Br8CdLi3Na3 (space group C2/m), under biaxial strain of +1.5% in the (100) plane / DFT-PBEsol / lattice parameter a: 11.41 angstrom / lattice constant b: 11.57 angstrom / unit-cell edge length c: 8.094 angstrom / crystallographic density Dx: 3.705 g/cm^3 / mean nearest-neighbour distance: 2.810 angstrom / smallest first-neighbour distance of lithium: 2.770 angstrom
Sn3Ge3N8 (space group R3) / DFT-PBE / lattice parameter a: 10.19 angstrom / unit-cell edge length c: 6.314 angstrom / crystallographic density Dx: 6.023 g/cm^3 / mean nearest-neighbour distance: 1.911 angstrom
AlGa4InN6 (space group Cm), under biaxial strain of +2% in the (010) plane / DFT-PBEsol / lattice parameter a: 12.14 angstrom / lattice constant b: 3.182 angstrom / unit-cell edge length c: 7.842 angstrom / crystallographic density Dx: 5.738 g/cm^3 / mean nearest-neighbour distance: 1.960 angstrom / smallest first-neighbour distance of gallium: 1.942 angstrom
Al6Cu2IrMn3 (space group P2/m), under 4.5 GPa pressure / DFT-PBE / lattice parameter a: 7.064 angstrom / lattice constant b: 2.839 angstrom / unit-cell edge length c: 8.405 angstrom / crystallographic density Dx: 6.933 g/cm^3 / mean nearest-neighbour distance: 2.558 angstrom / average distance from the Ir site to its 12 nearest neighbors: 2.670 angstrom